compound & space group & functional & remark & surface energy [J/m2] \\
\hline
GaZn3TlO6 (11-23) surface & R3m, no. 160 & r2SCAN & may be polar & 1.2 \\